According to DFT (r2SCAN), CaScAg6 (C2/m) has a closest Ag–Ag contact distance of 2.91 Å, a closest Sc–Ag contact distance of 2.92 Å and a closest Ca–Ag contact distance of 3.02 Å.